{"compound": "BiKCsF₆", "space_group": "P3m1", "method": "DFT (r2SCAN)", "remark": "doubtful: the cell and its end members may not have kept one structure", "E_mix (ref. Cs₂BiF₆ and K₂BiF₆, both P-3m1) [meV per atom]": 13.08}